According to ωB97M-V//r²SCAN+rVV10, BCl3 on amorphous SiO2 bearing 2.1 nm⁻² –OSi(CH3)3 and 2.1 nm⁻² OH (molecular adsorption, coverage 0.69 nm⁻²) (remark: not checked against measurements; distant slab atoms move, so it may depend on the cell's size; one small patch, and a learned potential made the glass; the surface is metastable, as it has a lower form; at best metastable, as a reacted form is lower in r2SCAN+rVV10) has an adsorption energy (negative if bound) of -0.84 eV.
According to r²SCAN+rVV10, Hf(OEt)4 adsorbed on hydroxylated α-Al2O3(0001), with 15.3 bridging OH per nm² (coverage 0.73 per nm², intact) (remark: not checked against measurements; counts from the monomer, though the vapour can be largely dimers) has an adsorption energy (negative if bound) of -2.02 eV.
At the r²SCAN+rVV10 level, SiMe3Cl adsorbed on Si(100)-(2×1), with one Cl on each dimer atom (molecular adsorption, coverage 0.85 nm⁻²) (remark: not checked against measurements) shows an adsorption energy (negative if bound) of -0.30 eV.
At the ωB97M-V//r²SCAN+rVV10 level, SiMe2(NMe2)2 adsorbed on amorphous HfO2 with 6.7 OH per nm² (molecular adsorption, coverage 0.84 nm⁻²) (remark: not checked against measurements; one small patch, and a learned potential made the glass) shows an adsorption energy (negative if bound) of -1.37 eV.
According to rev-vdW-DF2, B-precovered Mo(110) (23.2 B per nm²) with adsorbed MoO2Cl2 (1.12 nm² surface supercell) (remark: this method missed its lab check on clean surfaces) has an adsorption energy (negative if bound) of -1.83 eV.
At the RPA+rSE@PBEsol//r²SCAN+rVV10 level, TiCl4 over chlorinated rutile TiO2(110) bearing Cl at 2.6 nm⁻² in terminal and 2.6 nm⁻² in bridging sites (molecular adsorption, coverage 0.87 nm⁻²) (remark: not checked against measurements; probably bound too strongly, as single excitations are large; depends on the slab's thickness) shows an adsorption energy (negative if bound) of -1.01 eV.
At the RPBE-D3//r²SCAN+rVV10 level, B2H6 adsorbed on β-Si3N4(0001) with 6.0 OH and 6.0 NH per nm² (coverage 0.67 per nm², intact) (remark: not checked against measurements; the surface is metastable, as it has a lower form) shows an adsorption energy (negative if bound) of -0.28 eV.